Simulation summary

DFT (PBEsol) run on rhombohedral InLuB2O6 [#148] finished: average volume per atom = 10.9 A^3/atom
WC run on rhombohedral AlTi2C [#166] finished: average volume per atom = 13.8 A^3/atom
HSE06 hybrid DFT run on rhombohedral BaTiO3 [R3m], +2.25% uniaxial strain along [11-20], other dimensions held finished: calculated E_g = 4.00 eV; vs experiment: BaTiO3 (P4mm): band gap 3.2 eV (undoped)
optB86b-vdW run on monoclinic manganese(II) pyroarsenate (Mn2As2O7) [#12] (remark: not the ground state; doubtful: it includes the strain energy of another functional's geometry) finished: formation energy per atom = -1.41 eV/atom
DFT (PBEsol) run on NiZrF6 [R-3m], on the lattice of PdZrF6 (remark: without LO-TO splitting) finished: ω_max(Γ) = 572 1/cm
DFT (PBEsol) run on ZnCd3Al4As4O4 [P1] finished: B_0 = 77 GPa
r2SCAN meta-GGA run on monoclinic Ag2SiS3 [#9], uniaxially strained by -2% along [010] finished: average volume per atom = 21.1 A^3/atom
rVV10 run on monoclinic ordered ZnTe0.25S0.75 [#6] finished: directional harmonic mean hole mass ⟨1/m_h*⟩⁻¹ = 0.298 m_0, G_VRH = 21.03 GPa, Hill-averaged Young's modulus = 52.40 GPa, isotropic Poisson ratio (VRH) = 0.246
DFT (PBEsol) run on tetragonal GaSc2YC [#123] finished: formation energy per atom = -0.63 eV/atom
MS-B86bl run on ScCo3Al4 [Im-3m] finished: formation energy per atom = -0.19 eV/atom
DFT (PBEsol) run on CdHgS2 [I-42d] finished: B_0 = 61 GPa
r2SCAN meta-GGA run on orthorhombic AuRb3Br2 [#71] finished: average volume per atom = 41.8 A^3/atom